First-principles data

Compound & Space group & Functional & Atomic volume [A^3/atom] \\
\hline
K2NaLiSSe & Pmm2 & r2SCAN & 25.3 \\
CaPtCN & P4/nmm & vdW-DF3-opt2 & 13.1 \\